Computed values

W2HfVS8 [Pmm2, no. 25] was studied in MACE-MPA-0 (machine-learned potential) (remark: doubtful: it includes the strain energy of another functional's geometry), where its formation energy from the elements equals -0.90 eV per atom.